First-principles data

When Fe2Ni3Pt in P4/mmm is calculated with SevenNet-l3i5 (machine-learned potential), the ΔHf is -0.1 eV/atom.
We ran DFT-LDA on Ir1 Sc2 Sn1 in P4/mmm (remark: doubtful: it includes the strain energy of another functional's geometry) and found that its ΔHf is -0.8 eV/atom.
We ran r2SCAN+D3(BJ)-ATM on Cl4 In3 O4 V1 in Fmm2 (remark: doubtful) and found that its harmonic average of the effective mass of holes over crystal directions is 3.325 m_e.
We ran DFT (PBEsol) on K2NiF4-type Ba2ZrO4 and found that its static dielectric constant κ is 46.
When Cu2 Nb1 Pt1 in P4/mmm is calculated with DFT (PBEsol), the electronic density of states near the Fermi level (within about 0.2 eV) is 1.226 states/eV per atom, the average Fermi velocity is 2.866 10⁵ m/s, the Hill-averaged shear modulus GH is 24.10 GPa, the Young's modulus (Voigt–Reuss–Hill average) is 69.43 GPa, the C11 is 249.2 GPa and the C12 is 227.1 GPa.
When Ag4Zn2Al in Cmmm is calculated with hybrid DFT (HSE06), the V/N is 18 Å^3/atom.
When Ag2 Ba2 F2 Se1 Te1 in P4mm is calculated with hybrid DFT (HSE06), the lowest Γ-point phonon frequency excluding acoustic modes (imaginary reported as negative) is 47.36 1/cm.
When Bi2 Cd1 K4 in R-3m is calculated with HSE06@PBE, the computed bandgap energy is 0.9 eV.
We ran HSEsol on Mn5S2Te3 in R3m (on the lattice of Zn5S2Te3) and found that its net magnetic moment μ is 2.5 μ_B/atom.
We ran DFT (PBEsol) on Br2 F1 H1 Rb4 in P2/m and found that its Debye temperature (elastic) is 158.6 K.
We ran DFT (r2SCAN) on Pd1 Pt1 Ta2 in Cmmm and found that its V/N is 16 Å^3/atom.
When As1 Ca3 I2 Mg1 P1 in Pm is calculated with DFT (r2SCAN), the V/N is 30 Å^3/atom.
We ran MVS on KBaSb in P63/mmc and found that its electron effective mass is 0.33 m_e.
We ran PET-OMat-S (machine-learned potential) on L21 HfPd2In (remark: without LO-TO splitting) and found that its highest Γ-point phonon frequency is 146 1/cm.
We ran SG4 on At2 Cs2 O1 Rb2 in I4/mmm and found that its lowest Γ-point phonon frequency excluding acoustic modes (imaginary reported as negative) is 27.41 1/cm.
When Br4 In1 Na2 Tl1 in P2/m is calculated with hybrid DFT (HSE06), the computed minimum direct band gap is 3.412 eV.